DFT results

We ran PBE on Ta3Au (space group Fm-3m) (remark: doubtful: it includes the strain energy of another functional's geometry) and found that its energy of mixing from Ta and Au in the Im-3m structure is 87.17 meV/atom.